Within rVV10, C7H6Cl4N2O2 (Cc) (at 4 GPa) (remark: doubtful) is found to have a me* of 2.25 m_e.